With LDA, we obtain for cubic ZnNi$_2$Sb (space group Fm$\bar{3}$m) an elastic modulus C$_{44}$ of 50.93 GPa, a Voigt-Reuss-Hill Poisson ratio ν$_{VRH}$ of 0.409, a polycrystalline longitudinal sound velocity of 4.720 km s⁻¹, a transverse elastic wave velocity in the polycrystal of 1.847 km s⁻¹ and a θ$_D$^el of 264.2 K.

Calculations on orthorhombic ordered Al$_{0.75}$In$_{0.25}$O (space group Amm2) with HSE06 yield a highest Gamma-point phonon wavenumber of the calculated cell of 726.4 cm-1.

Calculations on tetragonal HfTiCu (space group P4/nmm) with PBEsol yield an average DOS within approximately ±0.2 eV of the Fermi level of 0.612 states/eV per atom, a G$_{Hill}$ of 59.25 GPa, an isotropic Young's modulus in the Voigt–Reuss–Hill (VRH) scheme of 154.8 GPa, an elastic modulus C$_{11}$ of 213.5 GPa, an elastic modulus C$_{12}$ of 78.25 GPa and an elastic modulus C$_{13}$ of 108.6 GPa.

With r²SCAN, we obtain for InGaPSb (space group Pmm2) (+1.5% uniaxial strain along [100]) a softest optical mode frequency at q = 0 (negative if unstable) of 34.08 cm-1.

With PBEsol, we obtain for ZnZr2N (space group R-3m) a direction-averaged resistivity scaling figure of merit (ρ$_{0λ}$) of 14.10 10⁻¹⁶ Ω m², a ρλ figure of merit for basal-plane transport of 13.00 10⁻¹⁶ Ω m², a ρλ along the c-axis of 16.94 10⁻¹⁶ Ω m², a Voigt-Reuss-Hill Poisson ratio ν$_{VRH}$ of 0.309, a polycrystalline longitudinal sound velocity of 5.573 km s⁻¹ and a transverse elastic wave velocity in the polycrystal of 2.931 km s⁻¹.

With WC, we obtain for orthorhombic Li$_2$MgBr$_2$Cl$_2$ (space group Cmmm) a G$_{Hill}$ of 14.73 GPa, an isotropic Young's modulus in the Voigt–Reuss–Hill (VRH) scheme of 36.76 GPa, a highest Gamma-point phonon wavenumber of the calculated cell of 370.9 cm-1, a ΔE$_{mix}$ vs. Cmmm Li$_2$MgBr$_4$ and Cmmm Li$_2$MgCl$_4$ of 7.253 meV per atom, a Voigt-Reuss-Hill Poisson ratio ν$_{VRH}$ of 0.248 and a polycrystalline longitudinal sound velocity of 3.822 km s⁻¹.

With HSE06, we obtain for orthorhombic Ag$_2$HgGeS$_2$Se$_2$ (space group Fmm2) (lattice fixed to that of Ag$_2$HgSnS$_2$Se$_2$) a computed bandgap energy of 0.73 eV.

With PBEsol, we obtain for tetragonal ordered AlP$_{0.5}$As$_{0.5}$ (space group P$\bar{4}$m2) (uniaxial strain ε = +1.2% along [001]) an energy difference ΔE with respect to the unstrained lattice of 0.758 meV per atom and a stress along the uniaxial loading direction (positive for tension) of 0.954 GPa.

Calculations on tetragonal MgZnSSe (space group P$\bar{4}$m2) ((001) in-plane biaxial strain of +2%) with HSE06 yield a computed E$_g$^dir of 3.154 eV.

Calculations on alpha-nickel sulphide with PBEsol yield a theoretical density of 5.911 g/cm3, a mean nearest-neighbour distance of 2.340 Å, a cell length a of 3.405 Å, a lattice parameter c of 5.077 Å and a shortest Ni–X distance (X any atom) of 2.340 Å. Experimentally, it has a density of 5.5 g/cm³ (NiAs type) and a = 3.44 Å (high-temperature form, NiAs type).

With r²SCAN, we obtain for cubic Zr$_3$TiO (space group Pm$\bar{3}$m) an atomic volume of 18.0 Å3/atom.

Calculations on HfNi5 (space group Cmmm) (-3% biaxial strain in the (100) plane) with r²SCAN yield an energy difference ΔE with respect to the unstrained lattice of 18.38 meV per atom and an average in-plane stress (σ$_{xx}$ + σ$_{yy}$)/2 (tensile > 0) of -8.927 GPa.